Calculated properties

Crystal & Space group & System & Method & Remark & Result \\
\hline
beta-NaFeO2-type magnesium silicon nitride & - & Au$_\text{Si}$, doped with 25% gold & DFT (r2SCAN) & doubtful: the moment doesn't fit the electron count, so bands are partly filled on this k-mesh & net spin magnetic moment per cell 0.520 Bohr magnetons; largest local spin magnetic moment μ$_{spin}$ 0.117 Bohr magnetons \\
sulvanite-type copper vanadium telluride & No. 215 & W$_\text{V}$, 1 of 4 replaced & BEEF-vdW & - & net spin magnetic moment per cell 1.001 Bohr magnetons; largest local spin magnetic moment μ$_{spin}$ 0.410 Bohr magnetons \\
triclinic copper tungstate & No. 2 & Hf$_\text{Cu}$, 1 of 4 replaced & DFT (r2SCAN) & not the ground state; doubtful: two programs disagree under PBEsol & net spin magnetic moment per cell 1 Bohr magnetons \\
La$_2$CoAlO$_6$ & No. 148 & Zn$_\text{Co}$, 1 of 4 replaced & DFT (r2SCAN) & - & net spin magnetic moment per cell 13 Bohr magnetons; largest local spin magnetic moment μ$_{spin}$ 3.125 Bohr magnetons \\
SrYCuSe$_3$ & No. 63 & Mn$_\text{Cu}$, 1 of 6 replaced & r2SCAN+rVV10 & doubtful: the moment doesn't fit the electron count, so bands are partly filled on this k-mesh & net spin magnetic moment per cell 4.222 Bohr magnetons; largest local spin magnetic moment μ$_{spin}$ 3.935 Bohr magnetons \\
MnBi$_2$S$_4$ & No. 12 & neutral S$_\text{Mn}$ (site 1 of 2), supercell of 28 atoms & r2SCAN+rVV10 & not the ground state & net spin magnetic moment per cell 13 Bohr magnetons; largest local spin magnetic moment μ$_{spin}$ 4.387 Bohr magnetons \\
KRhTe$_2$ & No. 160 & Sn$_\text{Rh}$, 1 of 7 replaced & r2SCAN+rVV10 & doubtful: the moment doesn't fit the electron count, so bands are partly filled on this k-mesh & net spin magnetic moment per cell 0.779 Bohr magnetons; largest local spin magnetic moment μ$_{spin}$ 0.075 Bohr magnetons \\
Hg$_3$ZnSeTe$_3$ & No. 160 & Bi$_\text{Te}$ (next to 4 Hg), 1 of 12 replaced & DFT (PBEsol) & doubtful: the moment doesn't fit the electron count, so bands are partly filled on this k-mesh & net spin magnetic moment per cell 0.636 Bohr magnetons; largest local spin magnetic moment μ$_{spin}$ 0.119 Bohr magnetons \\
Tl$_2$PdCl$_3$Br & No. 38 & Te$_\text{Br}$, 1 of 4 replaced & mBEEF & - & net spin magnetic moment per cell 1 Bohr magnetons; largest local spin magnetic moment μ$_{spin}$ 0.398 Bohr magnetons \\
Sn$_2$As$_2$Te$_5$ & No. 164 & Cl$_\text{Te}$ (next to 3 As and 3 Sn), 1 of 20 replaced & r2SCAN+rVV10 & doubtful: the moment doesn't fit the electron count, so bands are partly filled on this k-mesh & net spin magnetic moment per cell 0.703 Bohr magnetons; largest local spin magnetic moment μ$_{spin}$ 0.076 Bohr magnetons \\
21R-silicon carbide & No. 160 & Mn$_\text{Si}$ (site 1 of 7), doped with 14.3% manganese & DFT (PBEsol) & doubtful: the moment doesn't fit the electron count, so bands are partly filled on this k-mesh & net spin magnetic moment per cell 1.765 Bohr magnetons; largest local spin magnetic moment μ$_{spin}$ 1.681 Bohr magnetons \\
MgMn$_2$SnO$_6$ & No. 146 & S$_\text{O}$ (site 1 of 2), 1 of 24 replaced & revPBE0 & - & net spin magnetic moment per cell 32 Bohr magnetons; largest local spin magnetic moment μ$_{spin}$ 4.563 Bohr magnetons \\